Simulation summary

[B3LYP-D4/C-PCM] TS2 of aqueous Si-N scission by HF2⁻ (silicon nitride modeled as the cluster SiF3-NHSiH3), 4 further explicit waters, etchant at 1 mol/L, associative path; at this point: H transfer: distance between the central Si and the leaving N = 1.792 Å, absolute value of the imaginary frequency = 430 1/cm